First-principles data

| Formula | Space group | Functional | Result |
|---|---|---|---|
| MnNbO4 | Pm | r²SCAN+U | hole mass (at 7° from [10−1]) 1.1 m_e; hole mass (along b) 2.6 m_e; hole mass (at 16° from [101]) 5.3 m_e |
| AuK5Br4 | C2/m, monoclinic | r²SCAN+rVV10 | hole mass (along b) 1.1 m_e |